Simulation summary

We ran DFT-PBEsol on Ti3Mn2Fe (space group P4/mmm) (-1.5% biaxial strain in the (001) plane) and found that its strain along the (001) plane normal is 0.895 %.